Simulation summary

When Ra$_{2}$AsCl [R$\bar{3}$m] is calculated with r2SCAN + SOC, the spin splitting of the valence band is 0.00 meV, the k-linear spin-splitting coefficient of the valence band is 0.00 eV Å, the spin-orbit-induced spin splitting in the conduction band is 0.00 meV and the CB spin-splitting coefficient α is 0.00 eV Å.
When RhBiO$_{3}$ [R3c] is calculated with r2SCAN + SOC, the spin splitting of the valence band is 100 meV, the spin-orbit-induced spin splitting in the conduction band is 0.00 meV and the CB spin-splitting coefficient α is 0.12 eV Å.
We ran r2SCAN + SOC on In$_{3}$MgNa$_{3}$Br$_{8}$ [R$\bar{3}$m] and found that its spin splitting of the valence band is 0.00 meV, its k-linear spin-splitting coefficient of the valence band is 0.00 eV Å, its spin-orbit-induced spin splitting in the conduction band is 0.00 meV and its CB spin-splitting coefficient α is 0.00 eV Å.
When ZnGa2Br8 [C2/m] is calculated with r2SCAN + SOC, the spin splitting of the valence band is 0.00 meV, the k-linear spin-splitting coefficient of the valence band is 0.00 eV Å, the spin-orbit-induced spin splitting in the conduction band is 0.00 meV and the CB spin-splitting coefficient α is 0.00 eV Å.
We ran r2SCAN + SOC on Ag2ZrTe3 [C2/m] and found that its spin splitting of the valence band is 0.00 meV, its k-linear spin-splitting coefficient of the valence band is 0.00 eV Å, its spin-orbit-induced spin splitting in the conduction band is 0.00 meV and its CB spin-splitting coefficient α is 0.00 eV Å.
We ran r2SCAN + SOC on lanthanum zirconium oxide (La$_{2}$Zr$_{2}$O$_{7}$) [C2/m] and found that its spin splitting of the valence band is 0.00 meV, its k-linear spin-splitting coefficient of the valence band is 0.00 eV Å, its spin-orbit-induced spin splitting in the conduction band is 0.00 meV and its CB spin-splitting coefficient α is 0.00 eV Å.
When PdCs$_{2}$Br$_{2}$F$_{2}$ [Pmm2] is calculated with r2SCAN + SOC, the spin splitting of the valence band is 64 meV, the k-linear spin-splitting coefficient of the valence band is 0.24 eV Å and the spin-orbit-induced spin splitting in the conduction band is 0.00 meV.
When CsKCl$_{2}$O$_{8}$ [R$\bar{3}$m] is calculated with r2SCAN + SOC, the spin splitting of the valence band is 0.00 meV, the k-linear spin-splitting coefficient of the valence band is 0.00 eV Å, the spin-orbit-induced spin splitting in the conduction band is 0.00 meV and the CB spin-splitting coefficient α is 0.00 eV Å.
We ran r2SCAN + SOC on KAgYCl5 [C2/c] and found that its spin splitting of the valence band is 0.00 meV, its k-linear spin-splitting coefficient of the valence band is 0.00 eV Å, its spin-orbit-induced spin splitting in the conduction band is 0.00 meV and its CB spin-splitting coefficient α is 0.00 eV Å.
When ScLuCs$_{2}$S$_{4}$ [P$\bar{3}$m1] is calculated with r2SCAN + SOC, the spin splitting of the valence band is 0.00 meV, the k-linear spin-splitting coefficient of the valence band is 0.00 eV Å, the spin-orbit-induced spin splitting in the conduction band is 0.00 meV and the CB spin-splitting coefficient α is 0.00 eV Å.
When beta-zinc(II) chloride [P2$_{1}$/c] is calculated with r2SCAN + SOC, the spin splitting of the valence band is 0.00 meV, the k-linear spin-splitting coefficient of the valence band is 0.00 eV Å, the spin-orbit-induced spin splitting in the conduction band is 0.00 meV and the CB spin-splitting coefficient α is 0.00 eV Å.
When SnHSe2 [Pm] is calculated with r2SCAN + SOC, the spin splitting of the valence band is 39 meV, the k-linear spin-splitting coefficient of the valence band is 0.32 eV Å, the spin-orbit-induced spin splitting in the conduction band is 0.00 meV and the CB spin-splitting coefficient α is 0.12 eV Å.
We ran r2SCAN + SOC on Sn$_{3}$Ba$_{2}$S$_{8}$ [C2/m] and found that its spin splitting of the valence band is 0.00 meV, its k-linear spin-splitting coefficient of the valence band is 0.00 eV Å, its spin-orbit-induced spin splitting in the conduction band is 0.00 meV and its CB spin-splitting coefficient α is 0.00 eV Å.
When ZnHfF6 [Fm-3m] is calculated with r2SCAN + SOC, the spin splitting of the valence band is 0.00 meV, the k-linear spin-splitting coefficient of the valence band is 0.00 eV Å, the spin-orbit-induced spin splitting in the conduction band is 0.00 meV and the CB spin-splitting coefficient α is 0.00 eV Å.
We ran r2SCAN + SOC on ScRb$_{2}$Si$_{4}$O$_{10}$F [I4/m] and found that its spin splitting of the valence band is 0.00 meV, its k-linear spin-splitting coefficient of the valence band is 0.00 eV Å, its spin-orbit-induced spin splitting in the conduction band is 0.00 meV and its CB spin-splitting coefficient α is 0.00 eV Å.
When BaSrAsI [R3m] is calculated with r2SCAN + SOC, the spin splitting of the valence band is 0.00 meV, the spin-orbit-induced spin splitting in the conduction band is 0.00 meV and the CB spin-splitting coefficient α is 0.05 eV Å.
When Pb2CdO2Br2 [C2/m] is calculated with r2SCAN + SOC, the spin splitting of the valence band is 0.00 meV, the k-linear spin-splitting coefficient of the valence band is 0.00 eV Å, the spin-orbit-induced spin splitting in the conduction band is 0.00 meV and the CB spin-splitting coefficient α is 0.00 eV Å.
When YTlFr$_{2}$Cl$_{6}$ [Fm$\bar{3}$m] is calculated with r2SCAN + SOC, the spin splitting of the valence band is 0.00 meV, the k-linear spin-splitting coefficient of the valence band is 0.00 eV Å, the spin-orbit-induced spin splitting in the conduction band is 0.00 meV and the CB spin-splitting coefficient α is 0.00 eV Å.
We ran r2SCAN + SOC on C2H8BiGeNS4 [P21] and found that its spin splitting of the valence band is 31 meV, its spin-orbit-induced spin splitting in the conduction band is 110 meV and its CB spin-splitting coefficient α is 0.56 eV Å.
We ran r2SCAN + SOC on C$_{5}$H$_{5}$NOS [Pna2$_{1}$] and found that its spin splitting of the valence band is 0.00 meV and its spin-orbit-induced spin splitting in the conduction band is 0.00 meV.
When ScSeAt [Pmmn] is calculated with r2SCAN + SOC, the spin splitting of the valence band is 0.00 meV, the k-linear spin-splitting coefficient of the valence band is 0.00 eV Å, the spin-orbit-induced spin splitting in the conduction band is 0.00 meV and the CB spin-splitting coefficient α is 0.00 eV Å.
When TiP$_{4}$O$_{12}$ [Pbcn] is calculated with r2SCAN + SOC, the spin splitting of the valence band is 0.00 meV, the k-linear spin-splitting coefficient of the valence band is 0.00 eV Å, the spin-orbit-induced spin splitting in the conduction band is 0.00 meV and the CB spin-splitting coefficient α is 0.00 eV Å.
We ran r2SCAN + SOC on ScBaLiS$_{3}$ [Cmcm] and found that its spin splitting of the valence band is 0.00 meV, its k-linear spin-splitting coefficient of the valence band is 0.00 eV Å, its spin-orbit-induced spin splitting in the conduction band is 0.00 meV and its CB spin-splitting coefficient α is 0.00 eV Å.
We ran r2SCAN + SOC on C$_{16}$H$_{14}$O$_{4}$S [P$\bar{1}$] and found that its spin splitting of the valence band is 0.00 meV, its k-linear spin-splitting coefficient of the valence band is 0.00 eV Å, its spin-orbit-induced spin splitting in the conduction band is 0.00 meV and its CB spin-splitting coefficient α is 0.00 eV Å.